compound & symmetry & case & functional & remark & result \\
\hline
(1 1 0) ordered Sr$_{0.8}$Ca$_{0.2}$O surface & No. 87 & SrO termination above SrO and CaO & r2SCAN meta-GGA & - & occupied surface-state energy relative to the VBM 0.22 eV; energy of the lowest unoccupied surface state below the CBM 0.93 eV; scalar surface stress ½ Tr f (positive if tensile) 1.0 N/m \\
CsHSO4 & P21/c & (010) surface, ending in half a plane of O over O & r2SCAN meta-GGA & - & occupied surface-state energy relative to the VBM 0.39 eV; scalar surface stress ½ Tr f (positive if tensile) 0.2 N/m \\
(1 1 0) nickel aluminate surface & No. 91 & Al termination above 2 O & r2SCAN+U & - & occupied surface-state energy relative to the VBM 0.18 eV; energy of the lowest unoccupied surface state below the CBM 1.07 eV; scalar surface stress ½ Tr f (positive if tensile) 1.4 N/m \\
(1 0 $\bar{1}$) cesium neodymium tetraphosphate surface & No. 4 & half a layer of O termination above 2 O, half a layer of O and NdP & r2SCAN meta-GGA & 4f levels left out & occupied surface-state energy relative to the VBM 0.69 eV; energy of the lowest unoccupied surface state below the CBM 0.26 eV; scalar surface stress ½ Tr f (positive if tensile) 0.2 N/m \\
(1 0 0) BaZrGeO$_5$ surface & No. 15 & O termination above O and BaZrGeO & r2SCAN meta-GGA & - & occupied surface-state energy relative to the VBM 0.29 eV; scalar surface stress ½ Tr f (positive if tensile) 2.0 N/m \\
C18H10CuN4O4 & P-1 & (01-2) surface, ending in H (out of OH2) over H, C, OH (out of OH2) and NH & r2SCAN+rVV10 & - & occupied surface-state energy relative to the VBM 0.48 eV; scalar surface stress ½ Tr f (positive if tensile) 0.0 N/m \\
K$_3$GeO$_3$(NH$_2$) & No. 2 & (0 1 0) surface plane, K termination above H & r2SCAN meta-GGA & - & occupied surface-state energy relative to the VBM 0.29 eV; scalar surface stress ½ Tr f (positive if tensile) 0.0 N/m \\
(0001) lanthanum fluoride selenide surface & No. 194 & half a layer of Se termination above LaF & r2SCAN meta-GGA & - & occupied surface-state energy relative to the VBM 0.45 eV; scalar surface stress ½ Tr f (positive if tensile) -0.4 N/m \\
(0 1 0) Ca$_2$Ga$_2$O$_5$ surface & No. 46 & half a layer of O termination above O & r2SCAN meta-GGA & - & occupied surface-state energy relative to the VBM 0.21 eV; scalar surface stress ½ Tr f (positive if tensile) -0.3 N/m \\
(10$\bar{1}$1) barium arsenate surface & No. 166 & half a layer of Ba termination above Ba and O & r2SCAN meta-GGA & - & occupied surface-state energy relative to the VBM 0.22 eV; scalar surface stress ½ Tr f (positive if tensile) 0.6 N/m \\
(0 1 0) RhSiTe surface & No. 14 & Si termination above Te & r2SCAN meta-GGA & - & occupied surface-state energy relative to the VBM 0.26 eV; energy of the lowest unoccupied surface state below the CBM 0.15 eV; scalar surface stress ½ Tr f (positive if tensile) -0.2 N/m \\
(1 0 0) yttrium metaphosphate surface & No. 11 & O termination above 5 O & r2SCAN meta-GGA & - & occupied surface-state energy relative to the VBM 0.94 eV; scalar surface stress ½ Tr f (positive if tensile) 0.5 N/m \\
(1 1 0) In$_2$Nb$_3$F$_9$ surface & No. 12 & InF termination above F & r2SCAN meta-GGA & - & occupied surface-state energy relative to the VBM 0.12 eV; scalar surface stress ½ Tr f (positive if tensile) 0.0 N/m \\
Ba2Ga2SiO7 & P21 & (100) surface, ending in half a plane of Ba over O & r2SCAN meta-GGA & - & occupied surface-state energy relative to the VBM 0.11 eV; scalar surface stress ½ Tr f (positive if tensile) 0.1 N/m \\
La4Ga2O9 & P21/c & (011) surface, ending in 2 O (out of 3 O) over O, O, 2 Ga, 2 La, O (out of 3 O) and O & r2SCAN meta-GGA & - & occupied surface-state energy relative to the VBM 0.98 eV; energy of the lowest unoccupied surface state below the CBM 0.14 eV; scalar surface stress ½ Tr f (positive if tensile) 0.3 N/m \\
(0 0 1) monopotassium phosphoramidate surface & No. 14 & K termination above O & r2SCAN meta-GGA & - & occupied surface-state energy relative to the VBM 0.21 eV; scalar surface stress ½ Tr f (positive if tensile) 0.0 N/m \\
Au$_2$(SeO$_3$)$_2$(SeO$_4$) & No. 36 & (0 1 0) surface plane, Au$_2$Se$_2$O$_4$ termination above Se & r2SCAN+rVV10 & - & occupied surface-state energy relative to the VBM 1.40 eV; scalar surface stress ½ Tr f (positive if tensile) 0.4 N/m \\
(1 2 0) ordered Ba$_{0.8}$Sr$_{0.2}$F$_2$ surface & No. 87 & Ba$_4$SrF$_{10}$ termination above Ba$_4$SrF$_{10}$ & r2SCAN meta-GGA & - & occupied surface-state energy relative to the VBM 0.50 eV; scalar surface stress ½ Tr f (positive if tensile) 0.3 N/m \\
(0 1 0) Na$_5$MnO$_4$ surface & No. 31 & 2 Na termination above Na & r2SCAN+U & - & occupied surface-state energy relative to the VBM 0.23 eV; energy of the lowest unoccupied surface state below the CBM 0.33 eV; scalar surface stress ½ Tr f (positive if tensile) 0.0 N/m \\
(1 0 0) strontium dialuminate surface & No. 31 & half a layer of SrO termination above Al & r2SCAN meta-GGA & - & occupied surface-state energy relative to the VBM 1.50 eV; energy of the lowest unoccupied surface state below the CBM 0.29 eV; scalar surface stress ½ Tr f (positive if tensile) -1.0 N/m \\
high-pressure clinoenstatite (magnesium metasilicate) & No. 15 & (0 1 0) surface plane, MgO$_2$ termination above MgSi$_2$O$_2$ & r2SCAN meta-GGA & - & occupied surface-state energy relative to the VBM 0.18 eV; energy of the lowest unoccupied surface state below the CBM 0.31 eV; scalar surface stress ½ Tr f (positive if tensile) 1.3 N/m \\
(1 0 1) ordered Hg$_{0.75}$Cd$_{0.25}$S surface & No. 121 & half a layer of Hg termination above S, Hg, S and Cd & r2SCAN+rVV10 & - & occupied surface-state energy relative to the VBM 0.23 eV; scalar surface stress ½ Tr f (positive if tensile) 0.1 N/m \\
(1 0 $\bar{2}$) sodium disilicate surface & No. 14 & O termination above O and Si & r2SCAN meta-GGA & - & occupied surface-state energy relative to the VBM 0.54 eV; energy of the lowest unoccupied surface state below the CBM 0.25 eV; scalar surface stress ½ Tr f (positive if tensile) 0.2 N/m \\
rock-salt SrSe & Fm-3m & (110) surface, ending in SrSe over SrSe & r2SCAN+rVV10 & - & occupied surface-state energy relative to the VBM 0.52 eV; scalar surface stress ½ Tr f (positive if tensile) 0.5 N/m \\
(0 0 1) YAg$_3$P$_2$S$_8$ surface & No. 15 & S termination above 2 S, P and S & r2SCAN meta-GGA & - & occupied surface-state energy relative to the VBM 0.27 eV; scalar surface stress ½ Tr f (positive if tensile) 0.1 N/m \\
(1 0 0) quadruple perovskite GdCu$_3$Fe$_4$O$_{12}$ surface & - & half a layer of O termination above half a layer of Fe, half a layer of O and 2 O & r2SCAN+U & - & occupied surface-state energy relative to the VBM 0.12 eV; energy of the lowest unoccupied surface state below the CBM 0.51 eV; scalar surface stress ½ Tr f (positive if tensile) 3.0 N/m \\
(01$\bar{1}$2) barium nickel tantalate surface & No. 164 & half a layer of O termination above Ba & r2SCAN+U & - & occupied surface-state energy relative to the VBM 0.11 eV; energy of the lowest unoccupied surface state below the CBM 0.45 eV; scalar surface stress ½ Tr f (positive if tensile) 0.9 N/m \\
Rb$_2$VO(P$_2$O$_7$) & No. 19 & (1 1 0) surface plane, O termination above RbO & r2SCAN+U & - & occupied surface-state energy relative to the VBM 0.24 eV; energy of the lowest unoccupied surface state below the CBM 1.18 eV; scalar surface stress ½ Tr f (positive if tensile) 0.5 N/m \\
C8H8Cu2N8 & P21/c & (011) surface, ending in N over N2H & r2SCAN+rVV10 & - & occupied surface-state energy relative to the VBM 0.29 eV; scalar surface stress ½ Tr f (positive if tensile) -0.2 N/m \\
(0 1 0) Bi$_4$MgO$_8$ surface & No. 2 & half a layer of Bi termination above O & r2SCAN meta-GGA & - & occupied surface-state energy relative to the VBM 0.11 eV; energy of the lowest unoccupied surface state below the CBM 0.30 eV; scalar surface stress ½ Tr f (positive if tensile) 1.0 N/m \\
(0 0 1) Ag$_3$Rh(PO$_4$)$_2$ surface & No. 12 & half a layer of Ag termination above O & r2SCAN meta-GGA & - & occupied surface-state energy relative to the VBM 0.13 eV; scalar surface stress ½ Tr f (positive if tensile) 0.9 N/m \\
(1 1 $\bar{1}$) ZnRhF$_5$ surface & No. 15 & half a layer of Rh termination above F & r2SCAN meta-GGA & - & occupied surface-state energy relative to the VBM 0.25 eV; energy of the lowest unoccupied surface state below the CBM 0.87 eV; scalar surface stress ½ Tr f (positive if tensile) -0.5 N/m \\